Simulation summary

formula; system; functional; remark; result
amorphous InGaZnO4 quenched at 3 K/ps; "O atom (bonded to 4 In; 3.82 Å from the defect) at interstitial H (charge +1; as a hydroxyl; nearest metals Ga at 2.3 Å, Ga at 2.6 Å, In at 2.8 Å, In at 3.1 Å and In at 3.1 Å)"; DFT-r2SCAN; "such values missed their lab check; a learned potential made the glass"; "oxygen-17 quadrupolar coupling C_Q 2.99 MHz; asymmetry parameter of the nuclear quadrupole interaction 0.36"
AlMe2(OiPr) adsorbed on bare α-quartz SiO2(0001), closed by siloxane bridges; coverage 0.70 per nm², intact; r2SCAN+rVV10; "not checked against measurements; counts from the monomer, though the vapour can be largely dimers"; electronic adsorption energy ΔE_ads, exothermic negative -1.07 eV